Calculated properties

Crystal  Case  Theory  Remark  Apparent barrier (transition state vs. separated reactants) [eV]  ETS − EIS, with the adsorbed state as initial state (IS) [eV]
a-SiO2 (4.1 OH/nm²)  reaction O-[C2H6ClSi]* + Ru(EtCp)2 → O-Ru(EtCp)* + [C2H6ClSi]EtCp (Ru(EtCp)2 = bis(ethylcyclopentadienyl)ruthenium) at a full inhibitor layer of dichlorodimethylsilane (bound by SiMe2Cl2 + H* → SiC2H6Cl* + HCl; 2.8 per nm²), less one molecule per cell,, 1.45 nm² cell  rev-vdW-DF2//r²SCAN+rVV10  not checked against measurements; from a constrained structure, not a true saddle; one patch of a glass that a learned potential made; the slab has a lower form  2.13  2.88